Computed values

r2SCAN run on tetragonal La₃Mg₅Ag₂ in P4/mbm, tetragonal (remark: metallic, and in good metals electrons carry most of the heat) finished: B/G ratio = 2.16, speed of sound (longitudinal) = 3.93 km s⁻¹, transverse speed of sound = 2.10 km s⁻¹, mean sound speed = 2.35 km s⁻¹, θ_D = 234 K, amorphous limit of the lattice thermal conductivity = 0.51 W/m·K